DFT results

At the AM05 level, Sc2SbAsO8 [P-1] (remark: doubtful: it includes the strain energy of another functional's geometry) shows a ΔH_mix relative to ScSbO4 (P21/c) and ScAsO4 (P21/c) of 6.722 meV/atom.